DFT results

Crystal, Symmetry, Case, Theory, Result
CsCu2BiCl6, R-3, -2% uniaxial strain along [0001], r²SCAN, atomic volume 33.2 A^3/atom
Y2TiInN, "P4/mmm, No. 123", -, PBEsol, atomic volume 19.2 A^3/atom
Ni2AlSi, "Fm-3m, No. 225", -, r²SCAN, E_f -0.54 eV atom⁻¹
RhPtAl2, "Cmmm, No. 65", -, PBEsol, average DOS within approximately ±0.2 eV of the Fermi level 0.329 states/eV per atom; average Fermi velocity 7.027 10⁵ m/s; Hill shear modulus 67.79 GPa; polycrystalline Young's modulus (Hill) 183.4 GPa; orientationally averaged unscreened plasma frequency 6.382 eV; ρ_0λ averaged over transport directions 10.83 10⁻¹⁶ Ω m²
BaScCuTe3, P21/m, -, HISS+SOC, theoretical band gap 0.94 eV
ordered GaP0.4Sb0.6, "I-4m2, No. 119", in the unit cell of Al5P2Sb3, r²SCAN, wavenumber of the lowest-lying optical phonon at the Brillouin zone centre (negative if imaginary) 51.54 1/cm
Tl4O4Cl2IBr, "Fmm2, No. 42", -, r2SCAN+D3(BJ), average bond length from I to its 2 closest atoms 2.885 Å
ZrPd3Au2, "Cmmm, No. 65", "(001) in-plane biaxial strain of +2%, no out-of-plane cell relaxation", PBEsol, average DOS within approximately ±0.2 eV of the Fermi level 0.354 states/eV per atom; strain energy per atom 15.04 meV/atom; avg. in-plane stress (+ = tension) 7.072 GPa